| Formula | Symmetry | Case | measured | Theory | Remark | Result |
|---|---|---|---|---|---|---|
| Ti3Re8Al intermetallic | P3m1 | - | - | DFT (r2SCAN) | - | electronic density of states near the Fermi level (within about 0.4 eV) 0.749 states/eV per atom |
| cobalt nickel vanadium selenide (CoNiV4Se8) | P-1 | at 10 GPa | - | DFT-PBEsol | - | electronic density of states near the Fermi level (within about 0.4 eV) 0.658 states/eV per atom |
| Ni2MnFe intermetallic | Pmm2 | - | - | DFT (r2SCAN) | - | electronic density of states near the Fermi level (within about 0.4 eV) 0.747 states/eV per atom; near-E_F spin polarization -27.57 %; maximum local spin moment 3.300 μ_B |
| Pd3In7 intermetallic | Im-3m | - | - | TM | doubtful | electronic density of states near the Fermi level (within about 0.4 eV) 0.292 states/eV per atom |
| tantalum niobium tungsten selenide (Ta2NbWSe8) | Pmm2 | +4.5% biaxial strain in the (010) plane | - | TM | - | electronic density of states near the Fermi level (within about 0.4 eV) 0.605 states/eV per atom |
| Ta8Ru3In intermetallic | P4/mmm | - | - | DFT (r2SCAN) | - | electronic density of states near the Fermi level (within about 0.4 eV) 0.815 states/eV per atom |
| Pt5SSe8Te | P3m1 | +1% biaxial strain in the (0001) plane | - | DFT (LDA) | - | electronic density of states near the Fermi level (within about 0.4 eV) 0.323 states/eV per atom |
| VCoGe | P4/nmm | - | - | DFT (LDA) | - | electronic density of states near the Fermi level (within about 0.4 eV) 0.643 states/eV per atom |
| Mn2FeAl3 intermetallic | P4/mmm | - | - | DFT-PBEsol | - | electronic density of states near the Fermi level (within about 0.4 eV) 0.875 states/eV per atom; maximum local spin moment 2.067 μ_B; MAE per atom (> 0 for easy axis) 0.082 meV atom⁻¹; magnetocrystalline anisotropy energy per unit volume (positive values favor an easy axis) 1.074 MJ/m³; orbital magnetic moment of the most magnetic element 0.043 μ_B |
| L10 RhMn | P4/mmm | - | ordered moment 2.3 μB (tetragonal CuAu (L1_0) type, for Mn, 77 K, neutron diffraction) | WC | - | electronic density of states near the Fermi level (within about 0.4 eV) 1.150 states/eV per atom; maximum local spin moment 2.412 μ_B |
| C18H10F2N2O4 | P-1 | - | - | PBEsol+D3(BJ) | - | electronic density of states near the Fermi level (within about 0.4 eV) 0.089 states/eV per atom |
| Pd2Ni12CuAg intermetallic | Cmmm | - | - | DFT (r2SCAN) | doubtful: two programs disagree under PBEsol | electronic density of states near the Fermi level (within about 0.4 eV) 1.101 states/eV per atom |
| TaW3S5Te3 | P3m1 | -2.25% biaxial strain in the (0001) plane | - | r2SCAN+D3(BJ) | - | electronic density of states near the Fermi level (within about 0.4 eV) 0.220 states/eV per atom; total energy per atom referenced to zero strain 16.50 meV atom⁻¹; mean in-plane normal stress in the tension-positive convention -5.834 GPa |
| Sc3SiN2 | P63/mmc | at 6 GPa | - | DFT-PBEsol | - | electronic density of states near the Fermi level (within about 0.4 eV) 0.194 states/eV per atom |
| silver zinc cadmium oxide (Ag4ZnCdO8) | F-43m | - | - | optB88-vdW | doubtful: the cells may be in different spin or electronic states, so their differences needn't come from the stated change | electronic density of states near the Fermi level (within about 0.4 eV) 0.948 states/eV per atom |
| HfWS2Te2 | P-3m1 | at 4.5 GPa | - | r2SCAN+rVV10 | - | electronic density of states near the Fermi level (within about 0.4 eV) 0.419 states/eV per atom |